First-principles data

We ran r2SCAN on amorphous Ti0.5Cu0.29B0.21 alloy (remark: a learned potential made the glass) and found that its density is 5.661 g/cm³, its mean coordination is 11.857, its mean bond length is 2.640 Å and its formation energy is -0.172 eV/atom.
We ran r2SCAN+rVV10 on glassy SnO2–Ga2O3 (82.4 mol% SnO2, 17.6 mol% Ga2O3) (remark: a learned potential made the glass) and found that its density is 6.225 g/cm³, its Young's modulus is 119.122 GPa, its mean coordination of the cations is 5.522, its mean bond length is 2.024 Å and its formation energy is -1.798 eV/atom.
We ran r2SCAN+rVV10 on a-Al0.26Ti0.08Te0.66O1.87 (remark: a learned potential made the glass) and found that its density is 4.759 g/cm³, its Young's modulus is 55.387 GPa, its mean coordination of the cations is 4.124, its mean bond length is 1.897 Å and its formation energy is -1.751 eV/atom.
We ran r2SCAN+rVV10 on amorphous In73Al13Sn8Ga6 oxide (remark: a learned potential made the glass) and found that its density is 6.392 g/cm³, its Young's modulus is 116.745 GPa, its mean coordination of the cations is 5.434, its mean bond length is 2.099 Å and its formation energy is -1.979 eV/atom.
When a-La0.52Si0.48O1.74 is calculated with a learned potential, the density is 4.632 g/cm³, the number density is 67.283 atoms/nm³ and the mean coordination of the cations is 5.729.
When a-Te0.334Se0.296Ge0.22Sb0.15 is calculated with a learned potential, the density is 5.071 g/cm³, the number density is 30.465 atoms/nm³ and the mean coordination is 2.739.
We ran r2SCAN+rVV10 on amorphous Zn35In22Si22Sn21 oxide (remark: a learned potential made the glass) and found that its density is 5.464 g/cm³, its Young's modulus is 96.940 GPa, its mean coordination of the cations is 4.928, its mean bond length is 1.990 Å and its formation energy is -2.005 eV/atom.
When glassy Si0.83La0.17O0.82N0.73 is calculated with r2SCAN+rVV10 (remark: a learned potential made the glass), the density is 3.54 g/cm³.